Calculated properties

crystal  symmetry  method  absorption cross section per unit volume of a small sphere in water from 400 to 700 nm [μm²/μm³]  absorption cross section per unit volume of a small sphere in water from 700 to 1350 nm [μm²/μm³]
tetragonal GaCd2AgO4  I-42m, tetragonal  r2SCAN meta-GGA  7.0  3.6